DFT results

r2SCAN+rVV10 predicts that C₁₀H₁₆MnO₉S (space group P2₁) has an elastic constant (C44) of 1.4 GPa, an elastic constant (C55) of 12.0 GPa, an elastic constant (C66) of 8.3 GPa, an elastic constant (C15) of 0.6 GPa, an elastic constant (C25) of 0.7 GPa and an elastic constant (C35) of -3.4 GPa. r2SCAN+rVV10 gives AuIn₅Se₈ (space group F-43m) an elastic constant (C11) of 74.4 GPa, an elastic constant (C12) of 61.5 GPa and an elastic constant (C44) of 28.2 GPa. r2SCAN+rVV10 gives MnP₂S₆ (space group C2) an elastic constant (C46) of -0.5 GPa. r2SCAN predicts that CaMgNi2In4 (space group Amm2) has an elastic constant (C44) of 30.0 GPa, an elastic constant (C55) of 35.7 GPa and an elastic constant (C66) of 54.5 GPa. r2SCAN+rVV10 predicts that BaSr₂Ge₃S₉ (space group P-1) has an elastic constant (C24) of -7.3 GPa, an elastic constant (C25) of 3.0 GPa, an elastic constant (C26) of 5.9 GPa, an elastic constant (C34) of -6.3 GPa, an elastic constant (C35) of 7.0 GPa and an elastic constant (C36) of 1.4 GPa. r2SCAN+U predicts that Ca₂CoPdO₅ (space group Cmc2₁) has an elastic constant (C11) of 277 GPa, an elastic constant (C12) of 86.4 GPa, an elastic constant (C13) of 72.8 GPa, an elastic constant (C22) of 232 GPa, an elastic constant (C23) of 131 GPa and an elastic constant (C33) of 118 GPa. r2SCAN+rVV10 gives C₂₂H₂₂Cl₂S₂ (space group P-1) an elastic constant (C11) of 21.3 GPa, an elastic constant (C12) of 12.0 GPa, an elastic constant (C13) of 10.1 GPa, an elastic constant (C22) of 18.0 GPa, an elastic constant (C23) of 12.5 GPa and an elastic constant (C33) of 16.8 GPa. r2SCAN+rVV10 predicts that K₈PuO₆ (space group R-3) has an elastic constant (C15) of 0.0 GPa. r2SCAN+rVV10 gives C₁₈H₁₆CoN₆O₂S₂ (space group P-1) an elastic constant (C45) of -4.5 GPa, an elastic constant (C46) of 1.0 GPa and an elastic constant (C56) of -5.4 GPa. r2SCAN gives Mg₈Rh₂Ag (space group C2/m) an elastic constant (C44) of 38.9 GPa, an elastic constant (C55) of 11.8 GPa, an elastic constant (C66) of 51.2 GPa, an elastic constant (C15) of -20.3 GPa, an elastic constant (C25) of 4.9 GPa and an elastic constant (C35) of 2.4 GPa. r2SCAN+U predicts that BaYFe2O5 (space group P4/mmm) has an elastic constant (C11) of 287 GPa, an elastic constant (C12) of 166 GPa, an elastic constant (C13) of 70.7 GPa, an elastic constant (C33) of 201 GPa, an elastic constant (C44) of 65.2 GPa and an elastic constant (C66) of 134 GPa. r2SCAN predicts that Ta₅Mo₂ (space group C2/m) has an elastic constant (C44) of 59.0 GPa, an elastic constant (C55) of 86.6 GPa, an elastic constant (C66) of 75.0 GPa, an elastic constant (C15) of 2.4 GPa, an elastic constant (C25) of -0.9 GPa and an elastic constant (C35) of 10.8 GPa. r2SCAN predicts that ThGe (space group Fm-3m) has an elastic constant (C11) of 209 GPa, an elastic constant (C12) of 31.8 GPa and an elastic constant (C44) of 31.3 GPa. r2SCAN+rVV10 predicts that LaYTe6 (space group Amm2) has an elastic constant (C44) of 15.5 GPa, an elastic constant (C55) of 14.9 GPa and an elastic constant (C66) of 53.1 GPa. r2SCAN gives SnSbO₄ (space group Cmmm) an elastic constant (C44) of 57.6 GPa, an elastic constant (C55) of 92.6 GPa and an elastic constant (C66) of 34.9 GPa. r2SCAN+rVV10 predicts that C₁₆H₁₆Ag₂F₆N₂O₆S₄ (space group P-1) has an elastic constant (C45) of -2.9 GPa, an elastic constant (C46) of 1.8 GPa and an elastic constant (C56) of -1.1 GPa. r2SCAN gives CuAu₂F₁₂ (space group C2/c) an elastic constant (C46) of -4.3 GPa. r2SCAN predicts that Ca₂Al₂SiO₇ (dicalcium aluminosilicate) (space group P2₁) has an elastic constant (C46) of -3.2 GPa. r2SCAN predicts that SrCd(SeO3)2 (space group P21/c) has an elastic constant (C46) of 4.5 GPa. r2SCAN gives Sr2PtCuIn4 (space group Amm2) an elastic constant (C11) of 93.0 GPa, an elastic constant (C12) of 51.9 GPa, an elastic constant (C13) of 24.9 GPa, an elastic constant (C22) of 102 GPa, an elastic constant (C23) of 41.1 GPa and an elastic constant (C33) of 61.7 GPa. r2SCAN+U+rVV10 gives Li₅CrI₈ (space group Cmmm) an elastic constant (C11) of 32.7 GPa, an elastic constant (C12) of 11.9 GPa, an elastic constant (C13) of 9.5 GPa, an elastic constant (C22) of 36.3 GPa, an elastic constant (C23) of 11.2 GPa and an elastic constant (C33) of 40.2 GPa. r2SCAN+rVV10 gives Cu₂C₄N₂H₃SCl (space group P-1) an elastic constant (C11) of 40.2 GPa, an elastic constant (C12) of 25.2 GPa, an elastic constant (C13) of 14.4 GPa, an elastic constant (C22) of 57.8 GPa, an elastic constant (C23) of 11.8 GPa and an elastic constant (C33) of 48.2 GPa. r2SCAN predicts that BaPdZn₂ (space group Cmcm) has an elastic constant (C44) of 18.7 GPa, an elastic constant (C55) of 32.5 GPa and an elastic constant (C66) of 16.6 GPa. r2SCAN predicts that LaHf₂Zn₉ (space group R-3m) has an elastic constant (C11) of 174 GPa, an elastic constant (C12) of 62.9 GPa, an elastic constant (C13) of 68.1 GPa, an elastic constant (C33) of 162 GPa, an elastic constant (C44) of 64.0 GPa and an elastic constant (C14) of -2.3 GPa.